Computed values

crystal  system  functional  remark  result
unsupported (110) nanosheet comprising 6 cationic layers of m-HfO2 (P21/c)  clean surface  r2SCAN+rVV10  this method missed its lab check  expansion (+) or contraction (−) of the 1–2 cation layer spacing relative to bulk (numbering starts at the outermost layer, both faces averaged) -17.3 %; expansion (+) or contraction (−) of the 2–3 cation layer spacing relative to bulk (numbering starts at the outermost layer, both faces averaged) 8.5 %; expansion (+) or contraction (−) of the 3–4 cation layer spacing relative to bulk (numbering starts at the outermost layer, both faces averaged) -8.6 %
unsupported (110) nanosheet comprising 8 cationic layers of m-ZrO2 (P21/c)  with 3 adsorbed NH3 per face in a 39 Å² surface unit cell  r2SCAN+rVV10  not checked against measurements  expansion (+) or contraction (−) of the 1–2 cation layer spacing relative to bulk (numbering starts at the outermost layer, both faces averaged) -4.8 %; expansion (+) or contraction (−) of the 2–3 cation layer spacing relative to bulk (numbering starts at the outermost layer, both faces averaged) 1.8 %; expansion (+) or contraction (−) of the 3–4 cation layer spacing relative to bulk (numbering starts at the outermost layer, both faces averaged) -1.4 %; expansion (+) or contraction (−) of the 4–5 cation layer spacing relative to bulk (numbering starts at the outermost layer, both faces averaged) 0.8 %